Simulation summary

| Compound | Space group | Functional | Result | observed |
|---|---|---|---|---|
| Ba3Lu2O5S | P4/mmm, tetragonal | r²SCAN | density 6.86 g/cm³; energy above competing phases 19 meV/atom; cohesive energy 6.11 eV/atom | - |
| Li2CuAlP2 | P-4m2, tetragonal | r²SCAN | density 3.11 g/cm³; energy above competing phases 45 meV/atom; cohesive energy 3.54 eV/atom | - |
| NbRhGe | Pnma | r²SCAN | density 9.66 g/cm³; energy above competing phases -114 meV/atom; cohesive energy 5.92 eV/atom; states at Fermi level 0.20 per eV per atom | - |
| MgNiRuB2 | F222, orthorhombic | GGA-PBE | density 5.41 g/cm³; energy above competing phases 157 meV/atom; cohesive energy 5.27 eV/atom; states at Fermi level 0.13 per eV per atom | - |
| AgSiAsTe | I2_12_12_1, orthorhombic | r2SCAN+rVV10 | density 5.48 g/cm³; energy above competing phases 94 meV/atom; cohesive energy 3.39 eV/atom | - |
| SmPd6In | I4/mmm, tetragonal | r²SCAN | density 11.12 g/cm³; energy above competing phases 5 meV/atom; states at Fermi level 0.25 per eV per atom | - |
| AgTi2VSe6 | P-31m, trigonal | r2SCAN+rVV10 | density 5.59 g/cm³; energy above competing phases 23 meV/atom; cohesive energy 4.45 eV/atom; states at Fermi level 0.30 per eV per atom | - |
| Co2NiPd | I-4 | r²SCAN | density 9.87 g/cm³; energy above competing phases 78 meV/atom; cohesive energy 4.50 eV/atom; states at Fermi level 0.92 per eV per atom | - |
| La2InSe4Cl | C2/m, monoclinic | r2SCAN+rVV10 | density 5.97 g/cm³; energy above competing phases 44 meV/atom; cohesive energy 4.78 eV/atom | - |
| Mo4As2S11 | P3, trigonal | r2SCAN+rVV10 | density 3.92 g/cm³; energy above competing phases 36 meV/atom; cohesive energy 4.48 eV/atom | - |
| WZn3 | Pm-3m, cubic | r²SCAN | density 11.31 g/cm³; energy above competing phases 110 meV/atom; cohesive energy 2.99 eV/atom; states at Fermi level 0.20 per eV per atom | - |
| YAu3 | P6_3/mmc, hexagonal | GGA-PBE | density 13.82 g/cm³; cohesive energy 4.02 eV/atom; states at Fermi level 0.40 per eV per atom | - |
| NaSr2Ni2N3 | I4/mmm, tetragonal | r²SCAN | density 4.33 g/cm³; energy above competing phases 86 meV/atom; cohesive energy 3.98 eV/atom | - |
| Cu4NiSi2S7 | P1 | r²SCAN | density 4.05 g/cm³; energy above competing phases 4 meV/atom; cohesive energy 4.14 eV/atom | - |
| ThCl4 | I41/amd | GGA-PBE | density 4.36 g/cm³; energy above competing phases 14 meV/atom; cohesive energy 4.61 eV/atom | density 4.59 g/cm³ (tetragonal, 298 K), cohesive energy 4.75 eV per atom (heats of formation) |
| Tl2WCl6 | I4/mmm, tetragonal | r²SCAN | density 5.47 g/cm³; cohesive energy 3.38 eV/atom | - |